As1 Ga4 In1 P4 (space group R3m), (112̄0) facet, slab thickness = 5.9 Å by PBEsol -> electron affinity (EA) 4.94 eV
Cd3 S4 Se2 Zn3 (space group C2), (1 0 0) facet, slab thickness = 18.1 Å by LDA -> IP 5.90 eV
Ga1 In2 N5 Sc2 (space group R3̄m), Va_Sc⁰ defect, supercell size: 30 atoms, reference: pure elements by PET-OMat-S (machine-learned potential) -> defect formation energy 8.10 eV
Co1 Hf3 Sb2 Zr3 (space group P6̄2m) by WC (remark: doubtful: it includes the strain energy of another functional's geometry) -> formation enthalpy -0.59 eV per atom
ordered CdSe₀.₆Te₀.₄ (space group R3m), (0 1 0) facet, slab thickness = 4.4 Å by AM05 -> IP 5.53 eV
In3 Pt2 (space group P3̄m1), Cu_In defect (6-fold site), 1/18 substitution by HSE06 (remark: doubtful) -> substitutional energy 0.80 eV
Li4IrO4 (space group I4/m), (101) surface, 9.8 Å film by HSE06 (remark: not the ground state; doubtful: two programs disagree under PBEsol) -> surface energy 0.46 J m-2
Ge5 Si8 Sn1 (space group Cm), Sn_Ge⁰ defect (next to 1 Ge, 1 Si and 2 Sn), periodic cell with 28 atoms by r2SCAN+SOC -> calculated energy gap between occupied and unoccupied states 0.115 eV
Al1 Ga5 P4 Sb2 (space group Pmm2), Va_Ga⁰ defect (site 2 of 3), supercell size: 48 atoms, reference: pure elements by r2SCAN (remark: doubtful) -> defect formation energy 2.82 eV
Al2 Co1 Cr1 Pt2 Ti2 (space group P4̄m2) by r2SCAN (remark: doubtful) -> unit-cell parameter a 4.276 Å, cell parameter along the c axis 6.102 Å
Zr2O (space group P42/mnm) by r2SCAN -> DOS near E_F (about ±0.4 eV) 0.514 states/eV per atom
Ca2 N1 Ni1 Pt1 (space group P4/mmm), Ca_Pt⁰ defect, supercell size: 30 atoms, reference: pure elements by r2SCAN+rVV10 -> defect formation energy 2.55 eV
Se8 Sn1 V2 Zr1 (space group C2) by r2SCAN -> magnetic moment per atom 0.18 μ_B/atom
Rh2 Sr1 Zn1 (space group R3̄m) by PET-MAD-S 1.6 (machine-learned potential) -> formation enthalpy -0.39 eV per atom
RbHgBiBr6 (space group P312) by PBEsol -> elastic stiffness coefficient c33 8.64 GPa, elastic stiffness coefficient c44 4.31 GPa, polycrystalline Poisson's ratio ν (Hill average) 0.348, polycrystalline longitudinal sound velocity 1.826 km/s, speed of sound (shear waves, polycrystal) 0.883 km/s, Debye characteristic temperature from elastic data 87.63 K
Cu2 Pd9 Zn1 (space group P4/mmm), Va_Pd⁰ defect (site 1 of 4), supercell size: 48 atoms, reference: pure elements by HSE06 (remark: doubtful: it includes the strain energy of another functional's geometry) -> defect formation energy 1.07 eV
C2 Hf4 N3 Nb1 (space group Cm), H_C defect (site 1 of 2), 1/6 substitution by BEEF-vdW -> DOS near E_F (about ±0.4 eV) 0.309 states/eV per atom
Al1 Sc3 Zn8 (space group R3m), Sn_Al defect, 1/4 substitution by PET-MAD-S 1.6 (machine-learned potential) -> substitutional energy 0.16 eV
Ti4RuFe3 (space group P4/mmm), (110) surface, 4.2 Å film by PBEsol -> workfunction 4.38 eV
In1 K3 P2 (space group Ibam), Ga_In defect, 8.33% Ga doping by DD-RSH-CAM (remark: doubtful: differences from other cells or methods may come from unequal k-meshes, smearings or other settings) -> calculated largest spacing between adjacent energy levels near the Fermi level 1.801 eV, calculated energy gap between occupied and unoccupied states 1.801 eV
Ge1 Hf2 O8 Ti1 (space group Pmmm) by r2SCAN -> unit-cell parameter a 3.075 Å, lattice parameter b 6.567 Å, cell parameter along the c axis 6.668 Å
Mg1 Pt1 Rh1 Ti1 (space group P4̄2m) by AM05 (remark: doubtful: it includes the strain energy of another functional's geometry) -> formation enthalpy -0.74 eV per atom
Al4 Mo1 (space group Cm), Ag_Mo defect (11-fold site), 1/6 substitution by LDA -> DOS near E_F (about ±0.4 eV) 0.263 states/eV per atom
Pd3Cu4 (space group R-3), Ag substituting for Cu (next to 8 Cu), 1 in 16 by PBEsol (remark: doubtful) -> DOS near E_F (about ±0.4 eV) 0.599 states/eV per atom